PBEsol run on Sr2RuNbO6 (space group I4/m) finished: net magnetic moment μ = 0.1 μB per atom
rev-vdW-DF2 run on ordered MnSe₀.₅Te₀.₅ (space group P3m1) (remark: not the ground state) finished: net magnetic moment μ = 2.5 μB per atom
PBE run on CaMnBiBr (space group Pmm2) (remark: not the ground state) finished: net magnetic moment μ = 1.2 μB per atom
LDA run on ordered VS₁.₅Se₀.₅ (space group P3m1) finished: net magnetic moment μ = 0.2 μB per atom
PBE run on K₂LiOs₂O₆ (space group R3̄) finished: net magnetic moment μ = 0.1 μB per atom
PBEsol run on FeCo₃Ni (space group Cm), (001) in-plane biaxial strain of -1.5% finished: net magnetic moment μ = 1.6 μB per atom
HSE06 run on LiLa₂FeO₆ (space group R3̄), +2.4% biaxial strain in (0001), no Poisson relaxation finished: net magnetic moment μ = 0.3 μB per atom
PBEsol run on Ni4MnFe3 (space group I4/mmm) finished: net magnetic moment μ = 1.7 μB per atom